Computed values

Calculations on the gas-phase reaction GaMe2(hmds) → GaMe2 + hmds (hmds: bis(trimethylsilyl)amido) with r2SCAN-D4//PBE0-D3(BJ) (remark: not checked against measurements) yield a BDE at 298 K of 378.0 kJ/mol.
Calculations on the gas-phase reaction Ir(allyl)(cod) → Ir(allyl) + cod (cod: 1,5-cyclooctadiene) with PBE0-D3(BJ) (remark: not checked against measurements) yield a BDE at 298 K of 390.6 kJ/mol and a ΔS(298 K, 1 bar) for the reaction of 204 J/(mol K).
With ωB97M-V//PBE0-D3(BJ), we obtain for the gas-phase reaction Cu(hfac)2(AsH3) → Cu(hfac)2 + AsH3 (hfac: hexafluoroacetylacetonato) (remark: this method missed its lab check) a BDE at 298 K of 21.6 kJ/mol, a ΔG_r at 298 K and 1 bar of -11 kJ/mol, a ΔG_r at 500 K and 1 bar of -37 kJ/mol and a ΔG_r at 700 K and 1 bar of -62 kJ/mol.
With r2SCAN-D4//PBE0-D3(BJ), we obtain for the gas-phase reaction ReI(CO)5 → ReI(CO)4 + CO (remark: not checked against measurements) a BDE at 298 K of 142.6 kJ/mol.
With ωB97M(2)//PBE0-D3(BJ), we obtain for the gas-phase reaction SnH2F2 → SnH2F + F a BDE at 298 K of 495.0 kJ/mol.
With CCSD(T)//PBE0-D3(BJ), we obtain for the gas-phase reaction GaMe2(OSiH3) → GaMe2 + OSiH3 (remark: not checked against measurements) a BDE at 298 K of 489.4 kJ/mol.
With PBE0-D3(BJ), we obtain for the gas-phase reaction GaF3 → GaF2 + F (remark: not checked against measurements) a BDE at 298 K of 483.6 kJ/mol and a ΔS(298 K, 1 bar) for the reaction of 145 J/(mol K).
With ωB97M-V//PBE0-D3(BJ), we obtain for the gas-phase reaction HfF(OH)3 → Hf(OH)3 + F (remark: not checked against measurements) a BDE at 298 K of 664.9 kJ/mol, a ΔG_r at 298 K and 1 bar of 627 kJ/mol, a ΔG_r at 500 K and 1 bar of 602 kJ/mol and a ΔG_r at 700 K and 1 bar of 577 kJ/mol.
Calculations on the gas-phase reaction BMe(NMe2)2 → BMe(NMe2) + NMe2 with r2SCAN-D4//PBE0-D3(BJ) (remark: not checked against measurements) yield a BDE at 298 K of 414.8 kJ/mol.
With r2SCAN-D4//PBE0-D3(BJ), we obtain for the gas-phase reaction SrCp2 → SrCp + Cp (remark: not checked against measurements) a BDE at 298 K of 360.2 kJ/mol.
Calculations on the gas-phase reaction SiF2(OH)2 → SiF2(OH) + OH with PBE0-D3(BJ) (remark: not checked against measurements) yield a BDE at 298 K of 553.6 kJ/mol and a ΔS(298 K, 1 bar) for the reaction of 160 J/(mol K).
With PBE0-D3(BJ), we obtain for the gas-phase reaction YCl2(NHMe) → YCl2 + NHMe (remark: not checked against measurements) a BDE at 298 K of 377.6 kJ/mol and a ΔS(298 K, 1 bar) for the reaction of 163 J/(mol K).
With CCSD(T)//PBE0-D3(BJ), we obtain for the gas-phase reaction Ge(CF3)Cl3 → GeCl3 + CF3 a BDE at 298 K of 291.5 kJ/mol.
Calculations on the gas-phase reaction SiCl2(CO) → SiCl2 + CO with CCSD(T)//PBE0-D3(BJ) (remark: not checked against measurements) yield a BDE at 298 K of -9.8 kJ/mol.
With ωB97M(2)//PBE0-D3(BJ), we obtain for the gas-phase reaction Ti(OMe)4(SMe2) → Ti(OMe)4 + Me2S (remark: not checked against measurements) a BDE at 298 K of 34.8 kJ/mol.
With ωB97M(2)//PBE0-D3(BJ), we obtain for the gas-phase reaction Cr(C2Me2)(CO)5 → Cr(C2Me2)(CO)4 + CO (C2Me2: 2-butyne) (remark: this method missed its lab check) a BDE at 298 K of 75.4 kJ/mol.
Calculations on the gas-phase reaction SnEtCl3 → SnCl3 + Et with r2SCAN-D4//PBE0-D3(BJ) yield a BDE at 298 K of 240.5 kJ/mol.
With PBE0-D3(BJ), we obtain for the gas-phase reaction AlH2(hmds) → AlH2 + hmds (hmds: bis(trimethylsilyl)amido) (remark: not checked against measurements) a BDE at 298 K of 447.4 kJ/mol and a ΔS(298 K, 1 bar) for the reaction of 188 J/(mol K).
Calculations on the gas-phase reaction PtCpMe3 → PtCpMe2 + Me with PBE0-D3(BJ) (remark: not checked against measurements) yield a BDE at 298 K of 212.0 kJ/mol and a ΔS(298 K, 1 bar) for the reaction of 167 J/(mol K).
Calculations on the gas-phase reaction GeMe3(tBu) → GeMe3 + tBu with r2SCAN-D4//PBE0-D3(BJ) yield a BDE at 298 K of 266.3 kJ/mol.
With CCSD(T)//PBE0-D3(BJ), we obtain for the gas-phase reaction NbEt5 → NbEt4 + Et (remark: not checked against measurements) a BDE at 298 K of 196.4 kJ/mol.
With CCSD(T)//PBE0-D3(BJ), we obtain for the gas-phase reaction Mg(NH2)2 → Mg(NH2) + NH2 (remark: not checked against measurements) a BDE at 298 K of 352.3 kJ/mol.
Calculations on the gas-phase reaction GaH3(AsH3) → GaH3 + AsH3 with ωB97M-V//PBE0-D3(BJ) (remark: this method missed its lab check) yield a BDE at 298 K of 34.3 kJ/mol, a ΔG_r at 298 K and 1 bar of -1 kJ/mol, a ΔG_r at 500 K and 1 bar of -25 kJ/mol and a ΔG_r at 700 K and 1 bar of -48 kJ/mol.
Calculations on the gas-phase reaction SeCl(hmds) → SeCl + hmds (hmds: bis(trimethylsilyl)amido) with ωB97M-V//PBE0-D3(BJ) (remark: not checked against measurements) yield a BDE at 298 K of 276.1 kJ/mol, a ΔG_r at 298 K and 1 bar of 220 kJ/mol, a ΔG_r at 500 K and 1 bar of 181 kJ/mol and a ΔG_r at 700 K and 1 bar of 142 kJ/mol.